Calculated properties

According to HSE06 hybrid DFT, ordered Ba₀.₅Sr₀.₅TiN₂ [#82] (remark: doubtful: it includes the strain energy of another functional's geometry) has an alloy formation enthalpy from the I-42d parent compounds BaTiN₂ and SrTiN₂ of 12.99 meV per atom.